Simulation summary

Crystal, System, Functional, Remark, Result
amorphous HfO2 with 6.7×10¹⁴ OH/cm², "reaction O-H* + HfCp(OMe)3 → O-Hf(C5H5)(OMe)2* + MeOH (HfCp(OMe)3 = (cyclopentadienyl)trimethoxohafnium) at a full inhibitor layer of acetic acid (bound by AcOH + OH* → C2H3O2* + H2O; 6.7 per nm²), less one molecule per cell,, A = 1.19 nm², P = 10 Pa", transition-state theory on optB88-vdW//r2SCAN+rVV10, not checked against measurements; a spectator ligand has slipped on or left its metal; an unconfirmed saddle; one patch of a glass that a learned potential made; other bonds change too; with estimated vibrations, "Arrhenius activation energy for reaction from the adsorbed state (250 °C) 0.62 eV; lg(k/s⁻¹) for the reaction starting from the adsorbed state, 250 °C 1.1; log10 of the reverse rate constant in s⁻¹ at 250 °C 9.8; log10 of the reaction probability per impingement at T = 250 °C -9.0"
O-terminated TiN(111) with 1 ML O on the sites of the next N layer and H on 1/3 of the O atoms, "reaction O-H* + Ru(C6H6)(chd) → O-Ru(C6H6)(chd·H)* (Ru(C6H6)(chd) = (benzene)(1,3-cyclohexadiene)ruthenium), cell footprint 0.93 nm²", optB88-vdW//r2SCAN+rVV10, not checked against measurements, "ΔE_r for forming the adsorbed products from the non-interacting reactants, with the surface annealed -0.74 eV"
clean W(110) surface, "reaction [C4H9S]* + Mo(cht)(CO)3 → [C4H9S]Mo(cht)(CO)2* + CO (Mo(cht)(CO)3 = tricarbonyl(cycloheptatriene)molybdenum) at a full inhibitor layer of butanethiol (bound by BuSH → C4H9S* + ½ H2; 6.1 per nm²), A = 1.48 nm², P = 10 Pa", transition-state theory on rev-vdW-DF2//r2SCAN+rVV10, "not checked against measurements; from a constrained structure, not a true saddle; its electronic state is in doubt; with estimated vibrations", "lg(k/s⁻¹) for the reaction starting from the adsorbed state, 250 °C -67.7"
hydroxylated m-ZrO2(-111) slab carrying 4.5 bridging OH per nm², "reaction MoO2(acac)2 → MoO2(acac)* + acac* (MoO2(acac)2 = bis(acetylacetonato)dioxomolybdenum), cell footprint 1.33 nm²", rev-vdW-DF2//r2SCAN+rVV10, r2SCAN+rVV10 missed its lab check on barriers; a lower path may exist; includes a rearrangement of the surface; the saddle may be that of another motion, "E_TS − E_IS, with the adsorbed state as initial state (IS) 0.82 eV"
bare Ru(0001), "reaction C5H7N2* + H2 → IMe + H* at a full inhibitor layer of 1,3-dimethylimidazol-2-ylidene (bound by IMe → C5H7N2* + ½ H2; 3.8 per nm²), 1.57 nm² cell, gas at 10 Pa", transition-state theory on optB88-vdW//r2SCAN+rVV10, r2SCAN+rVV10 missed its lab check on layers' densities and losses; a barrierless path may exist; the loss may only thin the layer; the saddle may be that of another motion, "log10 of net reaction events per site per second at 150 °C, disregarding competing reactions -8.8; log10 of net reaction events per site per second at 250 °C, disregarding competing reactions -5.3; log10 of net reaction events per site per second at 350 °C, disregarding competing reactions -3.1; log10 of net reaction events per site per second at 450 °C, disregarding competing reactions -1.5"
amorphous SiO2 with 4.1×10¹⁴ OH/cm², "(1,3-cyclohexadiene)(methylcyclopentadienyl)iridium adsorbed on a full inhibitor layer of (dimethylamino)trimethylsilane (bound by SiMe3(NMe2) + H* → SiC3H9* + C2H7N; 2.8 per nm²), less one molecule per cell,, cell footprint 1.45 nm²", transition-state theory on r2SCAN+rVV10, not checked against measurements; one patch of a glass that a learned potential made; the slab has a lower form; with estimated vibrations, "Arrhenius activation energy of molecular desorption at 250 °C 0.60 eV; lg(A/s⁻¹) for desorption of the undissociated molecule, T = 250 °C 18.3; lg(k_des/s⁻¹), molecular desorption, T = 150 °C 11.1; lg(k_des/s⁻¹), molecular desorption, T = 250 °C 12.5"
clean Cu(111) surface, "tricarbonyl(trimethylenemethane)ruthenium adsorbed on a full inhibitor layer of (dimethylamino)dimethyl(octyl)silane (bound by SiMe2(nOct)(NMe2) → SiC12H28N* + ½ H2; 1.3 per nm²), cell footprint 1.48 nm²", optB88-vdW//r2SCAN+rVV10, not checked against measurements, molecular adsorption energy (negative if bound) -0.75 eV
clean Mo(110) surface, "inhibitor layer of (dimethylamino)dimethyl(3,3,3-trifluoropropyl)silane (bound by SiMe2(C2H4CF3)(NMe2) → SiC7H15NF3* + ½ H2), cell footprint 1.54 nm²", r2SCAN+rVV10, this method missed its lab check on layers' densities and losses, "full-layer coverage, until sites run out or further molecules gain over 1.1 eV less than the first 2.0 molecules per nm²"
wurtzite CoO(0001) with 5.7 bridging OH per nm² (a model of native cobalt oxide), "reaction Mo(C6H6)2 → Mo(C6H6)* + C6H6, A = 1.40 nm², P = 10 Pa", transition-state theory on r2SCAN+rVV10, this method missed its lab check on sticking probabilities; a lower path may exist; a structure isn't fully relaxed, log10 of the reaction probability per impingement at T = 250 °C -6.0
amorphous Al2O3 with 7.2×10¹⁴ OH/cm², "reaction O-H* + InCp → O-In* + CpH (InCp = (cyclopentadienyl)indium) at a full inhibitor layer of aniline (bound by aniline + OH* → C6H6N* + H2O; 4.5 per nm²), A = 1.11 nm², P = 10 Pa", transition-state theory on optB88-vdW//r2SCAN+rVV10, not checked against measurements; one patch of a glass that a learned potential made; the slab has a lower form; with estimated vibrations, "log10 of net reaction events per site per second at 150 °C, disregarding competing reactions -18.7; log10 of net reaction events per site per second at 250 °C, disregarding competing reactions -15.1; log10 of net reaction events per site per second at 350 °C, disregarding competing reactions -12.6"
disordered RuO2 adlayer on Ru(0001) with surface OH coverage of 3.8 per nm² (model of native RuOx on Ru), "reaction RuCp2 → Ru(C5H5)* + C5H5* (RuCp2 = bis(cyclopentadienyl)ruthenium), A = 1.57 nm², P = 10 Pa", transition-state theory on rev-vdW-DF2//r2SCAN+rVV10, this method missed its lab check on sticking probabilities; a lower path may exist; a structure isn't fully relaxed; its electronic state is in doubt; one patch of a glass that a learned potential made; the saddle may be that of another motion, "Arrhenius activation energy for reaction from the adsorbed state (250 °C) 1.59 eV; lg(k/s⁻¹) for the reaction starting from the adsorbed state, 250 °C -1.6; log10 of the reverse rate constant in s⁻¹ at 250 °C 4.9; log₁₀ of the forward reaction rate per surface site (s⁻¹) at 250 °C, back reaction ignored -6.6"
"model native oxide of Mo: a-MoO3, 4.1 OH nm⁻²", "tetrakis(dimethylamido)hafnium adsorbed on a full inhibitor layer of pyridine (bound by pyridine → C5H4N* + H*; 2.0 per nm²), cell footprint 1.46 nm²", HSE06-D3(BJ)//r2SCAN+rVV10, not checked against measurements; its electronic state is in doubt; one patch of a glass that a learned potential made, molecular adsorption energy (negative if bound) -1.04 eV
"θ-TaN(0001), with a full layer of NH in the places of the next N", "bis(ethylcyclopentadienyl)ruthenium adsorbed, A = 0.89 nm², P = 10 Pa", transition-state theory on rev-vdW-DF2//r2SCAN+rVV10, not checked against measurements; a structure isn't fully relaxed; crowded by its periodic images; its electronic state is in doubt, "log10 of the equilibrium fractional coverage by the intact molecule at 250 °C, ignoring reactions -5.9"